formula & symmetry & case & theory & remark & principal component of A(¹⁷O) with the smallest absolute value [MHz] & principal component of A(¹⁷O) with the second-largest magnitude [MHz] & ¹⁷O HFC principal value Aii (greatest in magnitude) [MHz] & core correction A1c to the ¹⁷O Fermi-contact hyperfine coupling [MHz] \\
\hline
alpha-quartz germanium dioxide & - & germanium-site aluminum, charge +1, spin 1, about C2 symmetry, nucleus: O with 1 Al at 1.68 Å and 1 Ge at 1.72 Å, 2.72 Å from the atom with the most spin, mean of 2 alike & HSE06 & - & 2.22 & -2.77 & -11.8 & 5.33 \\
monoclinic ZrO2 & P21/c & C on O's site next to Si on Zr's site, charge -1, spin 1/2, on the O site with 4 Zr at a mean 2.21 Å, about C1 symmetry, nucleus: O with 3 Zr at 2.04 to 2.17 Å, 3.12 Å from the atom with the most spin & HSE06 & this charge is never the stable one & -3.56 & -3.63 & -12.8 & 2.33 \\
hafnium oxide & Pca21 & complex of oxygen-site nitrogen and hafnium-site scandium, charge +1, spin 1/2, on the O site with 3 Hf at a mean 2.10 Å, about C1 symmetry, nucleus: O with 4 Hf at 2.12 to 2.29 Å, 2.5 Å from the atom with the most spin & HSE06 & the electron may be partly the host's own & -3.71 & -3.79 & -12.6 & 2.05 \\
magnesium oxide & - & magnesium-site sodium, charge 0, spin 1/2, about Cs symmetry, nucleus: O with 5 Mg at 2.13 to 2.17 Å and 1 Na at 2.23 Å, with the most spin & HSE06 & HSE06, which gave the structure, may spread the hole too far; its structure isn't quite that of the measured centre & 54.5 & 55.0 & -201 & 72.3 \\
α-alumina & - & aluminum-site mercury, charge 0, spin 1/2, about C1 symmetry, nucleus: O with 3 Al at 1.82 to 1.94 Å and 1 Hg at 2.08 Å, 3.0 Å from the atom with the most spin & HSE06 & - & 3.72 & 3.79 & -43.6 & 12.9 \\
α-quartz silica & P3221 & complex of oxygen-site sulfur and silicon-site tin, charge +1, spin 1/2, about C1 symmetry, nucleus: O with 2 Si at 1.58 to 1.63 Å, 3.01 Å from the atom with the most spin & HSE06 & - & 2.82 & 2.94 & -12.5 & 4.07 \\
anatase TiO2 & I41/amd & Cr on Ti's site, charge +1, spin 1/2, about Cs symmetry, nucleus: O with 1 Cr at 1.63 Å and 2 Ti at 2.24 to 2.35 Å, 1.63 Å from the atom with the most spin & HSE06 & - & -6.88 & 9.26 & 42.0 & -27.4 \\
bixbyite yttrium oxide & - & complex of yttrium-site silicon and yttrium-site silicon, charge +1, spin 1/2, on the Y site with 6 O at a mean 2.28 Å and the Y site with 6 O at a mean 2.28 Å, about C1 symmetry, nucleus: O with 4 Y at 2.20 to 2.33 Å, 3.99 Å from the atom with the most spin & HSE06 & this charge is never the stable one & -10.9 & -11.3 & -18.6 & 1.51 \\
zinc oxide & - & complex of zinc-site copper and zinc-site gallium, charge +1, spin 1/2, about C1 symmetry, nucleus: O with 4 Zn at 1.97 to 1.98 Å, 4.97 Å from the atom with the most spin & HSE06 & - & -0.69 & -0.70 & -2.41 & 0.41 \\
zircon-type ZrSiO4 & - & complex of zirconium-site lanthanum and oxygen-site nitrogen, charge 0, spin 1, about Cs symmetry, nucleus: O with 1 Si at 1.63 Å and 2 Zr at 2.15 to 2.30 Å, 2.59 Å from the atom with the most spin, mean of 2 alike & HSE06 & the ground state is unsure & -2.58 & -2.72 & -20.8 & 4.76 \\